Calculated properties

Compound & Space group & Case & Theory & Remark & Result \\
\hline
RhSi & Pnma & - & PBEsol + Boltzmann transport & the same calculation in r2SCAN missed its lab check & ρ$_{ph}$ along the a axis at 295 K 263 μΩ cm; phonon-limited electrical resistivity along b at 295 K 29.1 μΩ cm; electrical resistivity due to phonon scattering at 295 K, current along c 66.0 μΩ cm; directionally averaged electron-phonon resistivity at 295 K 56.3 μΩ cm \\
cubic cobalt & Fm$\bar{3}$m & suspended (110)-oriented film, 0.73 nm in thickness,, 6 atomic layers thick, [1$\bar{1}$0] transport at 300 K, states projected onto atom-centered spheres & PBEsol & - & fraction of the ballistic conductance carried by layer 1 from the top 16.9 %; fraction of the ballistic conductance carried by layer 2 from the top 16.2 %; fraction of the ballistic conductance carried by layer 3 from the top 16.9 % \\
β-silicon nitride & - & O$_{N}$-Ge$_{Si}$ complex, charge 0, spin 1/2, on the N site with 3 Si at a mean 1.73 Å, about Cs symmetry, nucleus: N with 2 Si at 1.72 Å and 1 Ge at 1.84 Å, 1.84 Å from the atom with the most spin & r²SCAN on HSE06 geometries & this charge is never the stable one; in a test radical the isotropic part was over 25% off the all-electron value & a$_{iso}$(¹⁴N) 16.0 MHz; b(¹⁴N) in A∥ = a + 2b 8.16 MHz \\
hafnon (hafnium silicate) & - & H$_{i}$ center, total magnetic moment 1 μB for q = 0 and 0 μB for q = -1 & HISS & one charge is never the lowest (negative U); such values missed their lab check & E(q = 0, R$_{eq}$ of q = -1) − E(q = 0, R$_{eq}$ of q = 0) 2.27 eV; E(q = -1, R$_{eq}$ of q = 0) − E(q = -1, R$_{eq}$ of q = -1) 2.89 eV \\
(010) 180° DW in polar Pca21-phase HfO$_{2}$ & - & tetragonal mode not reversed, polar layers shifted ½ cell, strain ⊥ P: 0% along a, +3% along b & r²SCAN+rVV10 & - & average length of the bonds formed by Hf within a ferroelectric domain 2.157 Å; ⟨d(Hf)⟩ at the DW 2.191 Å; average Hf bond length in the activated state for wall propagation 2.136 Å \\
surface reaction SiClF$_{2}$_ads → SiClF_ads + F_ads on NiSi(010) terminated by both Ni and Si atoms (axis convention b < a < c) & - & - & harmonic transition-state theory on r²SCAN+rVV10//rev-vdW-DF2 & the same calculation in rev-vdW-DF2 missed its lab check on barriers & log₁₀ of the forward rate constant k$_{f}$ (s⁻¹) at 200 °C 7.9; log₁₀ of the forward rate constant k$_{f}$ (s⁻¹) at 300 °C 8.8; log₁₀ of the forward rate constant k$_{f}$ (s⁻¹) at 400 °C 9.4; log10 of the reverse rate constant in s⁻¹ at 300 °C, per site at unit coverages 3.2 \\
(101)-oriented alpha-cristobalite SiO$_{2}$ with 4.9 Q3 Si-OH surface sites per nm² & - & band of the rock of CH3 bonded to C (the 2nd highest in wavenumber of 4 such; 4 modes per cell) at the reacting site after the step O-H* + Mo(NtBu)2(NMe2)2 → O-Mo(NtBu)2(NMe2)* + HNMe2, in-plane cell area of 1.6 nm² & rev-vdW-DF2 & not checked against measurements; the product may have lower forms & integrated IR absorption intensity per cell, polarised along the surface normal 18 km/mol \\
reaction of adsorbed Zn(C$_{2}$H$_{5}$)$_{2}$ with adsorbed MoO$_{2}$F$_{2}$ to form adsorbed Zn(C$_{2}$H$_{5}$)$_{2}$F and MoO$_{2}$F on Mo(110) & - & - & rev-vdW-DF2 & this method puts whole depositions too far uphill; a bond is so stretched that an adsorbate may be little more than its pieces & Δ$_{r}$E for separately adsorbed species -0.05 eV \\
amorphous InGaZnO4 of low density (5.53 g/cm³) & - & O atom (bonded to 3 In and 1 Zn; 3.64 Å from the defect) at an O vacancy holding one H (charge +1; as H on metal; the missing O was bonded to 3 In and 1 Zn; nearest metals In at 1.8 Å, In at 2.5 Å, In at 2.8 Å, In at 2.9 Å and Zn at 3.0 Å) & r2SCAN & such values missed their lab check; a learned potential made the glass & ¹⁷O quadrupolar coupling constant C_Q 2.43 MHz; EFG asymmetry parameter η 0.25 \\
HCOOH adsorption on AlN(0001) covered by NH$_{2}$ on 0.75 and NH$_{3}$ on 0.25 of the top Al atoms & - & molecular adsorbate, areal density 1.00 nm⁻² & r²SCAN+rVV10 & the slab has an unscreened polarization field; at best metastable, as a reacted form is lower in r2SCAN+rVV10 & shortest H···N hydrogen-bond distance (adsorbate O-H donor) 1.64 Å; maximum change in O–H bond length upon adsorption 0.070 Å; maximum change in C–O bond length upon adsorption -0.029 Å; maximum change in C–H bond length upon adsorption 0.003 Å \\
the reaction RuCl(CO)3* → Ru(CO)3* + Cl* on Ru(0001) & - & - & r²SCAN+rVV10//rev-vdW-DF2 & the same calculation in rev-vdW-DF2 missed its lab check & activation energy from the adsorbed reactant 0.01 eV \\
intermediate in the aqueous cleavage of the Si-O bond of Si(OH)2-O in the ring Si(OH)2O(SiH2O)4 (a cluster model of SiO2) by HF & - & 3 further explicit waters, etchant at 1 mol/L, associative path; at this point: adduct & ωB97M-V/SMD//B3LYP-D4 & - & Wiberg bond order (WBO) of the silicon–oxygen bond to the leaving group 0.51; intrinsic atomic orbital (IAO) charge on the Si center 1.90 e; net atomic charge of the leaving O from IAO population analysis -0.99 e; new-bond Si–F Wiberg index 0.48 \\